Simulation summary

Task: estimate the r2SCAN+SOC result for CrFeB2 [Pmc21].
Answer: MCA constant 0.20 MJ/m³, anisotropy energy E_ani 0.021 meV per magnetic atom, magnetocrystalline anisotropy field μ₀H_A 0.41 T, magnetic hardness parameter κ 0.40 and theoretical maximum energy product 273 kJ/m³

Q: What does r2SCAN give for ordered MgSe0.75S0.25 [Pmn21] (remark: signs depend on the cell's orientation)?
A: The SHG coefficient d33 is -0.62 pm/V.

Q: What does r2SCAN+rVV10 give for I41md NbP (001) covered by I4/mmm NbGa3 (001) (remark: the work of separation and contact potential missed their lab checks)?
A: The ideal work of separation is 2.32 J m⁻² and the contact potential Vc is -0.05 eV.

Task: estimate the r2SCAN+rVV10 with HSE06 band edges result for S on N's site in α-TiNI [Pmmn] (in equilibrium with the phases into which the crystal would decompose) (remark: further charges may be stable).
Answer: charge-state +1 formation energy (EF at the VB maximum) 0.60 eV

Q: What does HSE06 give for a gallium vacancy in Ga4Sb2SeSn [I-42m]?
A: The transition level ε(−/2−) measured from the VBM is 0.61 eV and the transition level ε(−/2−) measured down from the CBM is 0.06 eV.

Q: What does r2SCAN+SOC give for electrons in the conduction band of BaMgP2Sr [Cmc21]?
A: The (S²σ/τ)_max at T = 600 K subject to abs(S) ≥ 100 μV/K is 24 ×10¹⁰ W/(m K² s).

Task: estimate the r2SCAN result for the 197Au Mössbauer parameters of AuPt2Y2 [P4/mbm].
Answer: Au quadrupole splitting 2.94 mm/s, electric field gradient Vzz at Au 27.7 ×10²¹ V/m² and gold electric field gradient (EFG) asymmetry parameter 0.00

Task: estimate the r2SCAN+U result for NiIrO4 [P2/c].
Answer: magnitude of the Ir quadrupole coupling constant 95.5 MHz and position of the highest-frequency peak in the iridium NQR spectrum 51.7 MHz

Task: estimate the r2SCAN result for ordered Cd0.5Zn0.5O [Pna21].
Answer: polaron-renormalized electron effective mass 0.13 mₑ

Q: What does r2SCAN with HSE06 band edges give for tungsten on the arsenic site in As2BaO6 [C2/c] (4e (0, 0.69, 0.25), under optimal growth conditions for forming this defect)?
A: The charge-state +1 formation energy (EF at the VB maximum) is -1.66 eV, the charge-state 0 formation energy (EF at the VB maximum) is 2.20 eV and the charge-state -1 formation energy (EF at the VB maximum) is 4.89 eV.

Q: What does HSE06 give for I-42d MgGeP2(101) on I-42d CuAlSe2(101), fit 2 (remark: this method missed its lab check)?
A: The valence band offset of MgGeP2 with respect to CuAlSe2 is -0.26 eV.

Q: What does r2SCAN+U give for NaO8S2V [C2/m] (300 K)?
A: The lattice thermal conductivity κL is 2.3 W/mK, the lattice thermal conductivity κl in the absence of isotopic disorder is 2.3 W/mK, the lattice thermal conductivity of a polycrystal with 100 nm grains is 2.1 W/mK, the thermal diffusivity due to phonons is 1.0 mm²/s and the Cv-weighted anharmonic phonon linewidth as % of frequency is 4.0.

Task: estimate the r2SCAN result for IrNiRh6 [P4/mmm].
Answer: electric field gradient Vzz at Ir -1.36 ×10²¹ V/m² and iridium electric field gradient (EFG) asymmetry parameter 0.00

Task: estimate the r2SCAN result for CaIrPdSn2 [P4/nmm].
Answer: magnitude of the Ir quadrupole coupling constant 37.2 MHz and position of the highest-frequency peak in the iridium NQR spectrum 18.6 MHz

Q: What does r2SCAN+rVV10 give for AuCa8Sb5 [I-4]?
A: The electric field gradient Vzz at Au is -4.22 ×10²¹ V/m², the gold electric field gradient (EFG) asymmetry parameter is 0.00, the magnitude of the Au quadrupole coupling constant is 55.9 MHz and the position of the highest-frequency peak in the gold NQR spectrum is 27.9 MHz.

Q: What does r2SCAN with HSE06 band edges give for titanium at an interstitial site in cubic cadmium sulfide [F-43m] (remark: further charges may be stable)?
A: The ΔEb (classical, nonradiative hole capture, q = +2) is 0.12 eV.

Q: What does r2SCAN+SOC give for MnCoB2 [Pmn21]?
A: The MCA constant is 0.17 MJ/m³ and the anisotropy energy E_ani is 0.017 meV per magnetic atom.

Task: estimate the r2SCAN result for NiIr2Zn [C2/m].
Answer: electric field gradient Vzz at Ir 6.01 ×10²¹ V/m² and iridium electric field gradient (EFG) asymmetry parameter 0.02

Q: What does r2SCAN give for the 193Ir Mössbauer parameters of CoIr2Ni5 [Pbam]?
A: The Ir quadrupole splitting is -0.30 mm/s, the electric field gradient Vzz at Ir is -1.95 ×10²¹ V/m² and the iridium electric field gradient (EFG) asymmetry parameter is 0.26.

Task: estimate the r2SCAN result for Ag3InSc4 [R-3m].
Answer: lowest-energy plasmon 11.51 eV and hyperbolic bandwidth 0.00 eV

In experiments on Fe3Al (Fe3Al-type ordered, Fm-3m), the magnetic anisotropy constant is -0.008 MJ/m³ (298 K, K1, annealed, ordered).
Q: What does r2SCAN+SOC give for triiron aluminide [P63/mmc]?
A: The MCA constant is -0.79 MJ/m³ and the anisotropy energy E_ani is -0.080 meV per magnetic atom.

Task: estimate the r2SCAN result for the 197Au Mössbauer parameters of AuGa6Ru5 [Immm].
Answer: Au quadrupole splitting -1.11 mm/s, electric field gradient Vzz at Au -9.47 ×10²¹ V/m² and gold electric field gradient (EFG) asymmetry parameter 0.81

Q: What does r2SCAN give for Ti3Pd4Sb4 [I-42m] (remark: signs depend on the cell's orientation)?
A: The electronic contribution to the Pockels coefficient r63 is 0.49 pm/V and the electronic contribution to the Pockels coefficient r41 is 0.49 pm/V.

Task: estimate the HSE06 result for Ca vacancy in SrCa2BiN [P4/mmm].
Answer: acceptor ionization energy (0/−) 0.00 eV, transition level ε(0/−) measured down from the CBM 0.83 eV, transition level ε(−/2−) measured from the VBM 0.02 eV and transition level ε(−/2−) measured down from the CBM 0.81 eV

Task: estimate the r2SCAN+SOC result for Al2Co3Ir2Ti [P-4m2].
Answer: MCA constant -4.09 MJ/m³ and anisotropy energy E_ani -0.88 meV per magnetic atom

Q: What does r2SCAN+rVV10 give for Cl9Hg2Rb3Sr [P-3m1]?
A: The electric field gradient Vzz at Hg is 0.70 ×10²¹ V/m² and the mercury electric field gradient (EFG) asymmetry parameter is 0.00.

Q: What does HSE06+SOC give for positive charge carriers (holes) in ordered Hg0.25Zn0.75O [Pmn21]?
A: The S at carrier concentration 1e+18 cm⁻³ and T = 300 K is 570 μV/K, the S at carrier concentration 1e+19 cm⁻³ and T = 300 K is 374 μV/K, the S at carrier concentration 1e+20 cm⁻³ and T = 300 K is 202 μV/K and the S at carrier concentration 1e+21 cm⁻³ and T = 300 K is 88 μV/K.

Q: What does r2SCAN+rVV10 give for single-layer HfS2 supported on IrTe2?
A: The VL shift on addition of the two-dimensional layer is 0.197 eV.

Q: What does HSE06 give for O vacancy in CaP4O11 [Cmce] (site 16g at 0.13 0.15 0.6) (remark: further charges may be stable)?
A: The transition level ε(2+/0) measured from the VBM is 1.52 eV and the transition level ε(2+/0) measured down from the CBM is 5.89 eV.

Task: estimate the r2SCAN result for Rb2RuF8 [C2/m].
Answer: saturation magnetization 0.053 T

Q: What does r2SCAN give for beta-LiO2Rh?
A: The polaron-renormalised hole mass is 17 mₑ.

Q: What does r2SCAN give for GaLa4N2 [Cmcm]?
A: The distance between the nearest lanthanum and nitrogen atoms is 2.51 Å and the distance between the nearest lanthanum and gallium atoms is 3.04 Å.